DFT results

We ran DFT-PBEsol on HfZrSi2O8 [Pmm2, #25] (P = 7.5 GPa) and found that its lattice parameter a is 3.093 Å, its unit cell dimension b is 3.502 Å, its unit cell dimension c is 10.60 Å, its D_calc is 6.564 g/cc, its average nearest-neighbour interatomic distance is 1.868 Å and its average of the 4 shortest interatomic distances from the Si site is 1.806 Å.

When BaSrCuO3 [Imm2] (+2% biaxial strain in the (001) plane) is calculated with DFT-PBE, the lattice parameter a is 3.789 Å, the unit cell dimension b is 4.179 Å, the unit cell dimension c is 12.77 Å, the D_calc is 5.527 g/cc, the average nearest-neighbour interatomic distance is 2.176 Å and the smallest first-neighbour distance of oxygen is 1.911 Å.

We ran DFT-PBEsol on CoPtNi [P3m1, #156] and found that its lattice parameter a is 2.618 Å, its unit cell dimension c is 6.210 Å, its D_calc is 14.09 g/cc and its average nearest-neighbour interatomic distance is 2.481 Å.

When CdZn3SeTe3 [P3m1] (at 1.5 GPa) is calculated with DFT-PBEsol, the lattice parameter a is 4.230 Å, the unit cell dimension c is 14.04 Å, the D_calc is 5.882 g/cc, the average nearest-neighbour interatomic distance is 2.579 Å, the smallest first-neighbour distance of tellurium is 2.591 Å and the longest center-to-vertex distance in the Te coordination polyhedron is 2.723 Å.

We ran DFT-PBEsol on VNbO4 [Cmmm, #65] ((001) in-plane biaxial strain of +2.4%) and found that its lattice parameter a is 6.726 Å, its unit cell dimension b is 6.820 Å, its unit cell dimension c is 2.895 Å, its D_calc is 5.199 g/cc, its average nearest-neighbour interatomic distance is 1.988 Å and its smallest first-neighbour distance of niobium is 2.012 Å.

We ran PBE+D3(BJ) on WSTe [P-3m1, #164] ((0001) in-plane biaxial strain of -0.75%) and found that its lattice parameter a is 3.296 Å, its unit cell dimension c is 13.02 Å, its D_calc is 9.314 g/cc, its average nearest-neighbour interatomic distance is 2.518 Å, its smallest first-neighbour distance of tungsten is 2.421 Å and its longest center-to-vertex distance in the W coordination polyhedron is 2.712 Å.

When CdZnS2 [R-3m, #166] is calculated with DFT-PBE, the lattice parameter a is 3.740 Å, the unit cell dimension c is 18.48 Å, the D_calc is 5.382 g/cc and the average nearest-neighbour interatomic distance is 2.616 Å.

We ran DFT-PBE on TiSnS4 [I-4m2, #119] (P = 3 GPa) and found that its lattice parameter a is 4.896 Å, its unit cell dimension c is 11.64 Å, its D_calc is 3.508 g/cc, its average nearest-neighbour interatomic distance is 2.421 Å, its smallest first-neighbour distance of sulfur is 2.352 Å and its longest center-to-vertex distance in the S coordination polyhedron is 2.511 Å.

We ran DFT-PBEsol on Cd4SSeTe2 [R3m] and found that its lattice parameter a is 4.404 Å, its unit cell dimension c is 43.18 Å, its D_calc is 5.605 g/cc and its average nearest-neighbour interatomic distance is 2.655 Å.

When MgZn5O6 [R3, #146] is calculated with DFT-PBEsol, the lattice parameter a is 5.616 Å, the unit cell dimension c is 15.63 Å, the D_calc is 5.219 g/cc, the average nearest-neighbour interatomic distance is 1.971 Å, the smallest first-neighbour distance of oxygen is 1.966 Å and the longest center-to-vertex distance in the O coordination polyhedron is 1.992 Å.

We ran DFT-PBE on an atomically thin sheet of VReS4 and found that its lattice parameter a is 3.127 Å, its unit cell dimension b is 5.434 Å, its average nearest-neighbour interatomic distance is 2.359 Å, its vertical height h between the lowest and highest atoms is 3.061 Å, its smallest first-neighbour distance of sulfur is 2.354 Å and its longest center-to-vertex distance in the S coordination polyhedron is 2.382 Å.

In the lab, Re (P63/mmc) shows a = 2.761, c = 4.458 Å (hcp, X-ray diffraction) and a density of 21.02 g/cm³ (at STP). We ran DFT-PBEsol on hexagonal close-packed rhenium and found that its lattice parameter a is 2.750 Å, its unit cell dimension c is 4.445 Å, its D_calc is 21.24 g/cc and its average nearest-neighbour interatomic distance is 2.731 Å.